Q: What does v2-sregTM give for Ba5YN6 in C2/m?
A: The calculated band gap is 0.00 eV.

Q: What does HSE06+D3(BJ) give for Al$_{2}$SnSi$_{3}$O$_{11}$ in P1, triclinic?
A: The calculated band gap is 4.20 eV.

Task: estimate the rSCAN result for Mo$_{2}$Cr$_{2}$C$_{3}$ in C2/m, monoclinic.
Answer: calculated band gap 0.00 eV

Task: estimate the HISS result for Ba$_{2}$Zn$_{2}$Sn in C2/c, monoclinic (cell parameters taken from Ba$_{2}$Au$_{2}$Sn).
Answer: calculated band gap 0.00 eV